Calculated properties

crystal & system & theory & remark & result \\
\hline
near-interface Si dangling bond backed by three N, Si3N4 on the polar faces of Al0.25Ga0.75N & 5.1 Å into the amorphous Si3N4 from interface 2, the N face, (000-1), of Al0.25Ga0.75N against Si3N4, total charge 0, reaction: Si• + HF → Si-F + H & HISS & one path at one site in one model; the start was held apart, and is no minimum; the path dips below its start; not checked against measurements & ΔEIS vs. DB⁰ + HF(g) -0.11 eV \\
zinc blende ZnO with uncompensated vacancies on 2.08% of the O sites & supercell of Zn48O47, σij = 0 for all components & LDA & not checked against measurements & ΔE vs. wurtzite (B4) 11.2 meV per formula unit \\
S at the Ir(111)/bilayer graphene coincidence interface & most stable site, one solute atom per 0.83 nm², matched at 13:16 surface cells, rotated by 13.9°, graphene strained by -0.5% and -0.5% & r2SCAN+rVV10 & an idealized interface, with no sites tried inside the graphene & minimum S-Ir distance from the solute 2.21 Å; minimum S-C distance from the solute 2.77 Å; Bader charge of the S solute -0.20 e; Voronoi volume of the S solute 15.9 Å^3 \\
bare W(110) & surface W atom (bonded to 10 W, and to C and Co of the adsorbate; level with the adsorbate-free surface's top heavy atom) beside reacted CoCp(CO)2 (split into C6H5CoO (on W) and CO (on W)), coverage 0.88 per nm² & r2SCAN on r2SCAN+rVV10 geometries & other products may be lower & Bader atomic charge q(W) in the electronic ground state 0.31 e; Bader charge of W with the core hole (hole charge included) -0.30 e \\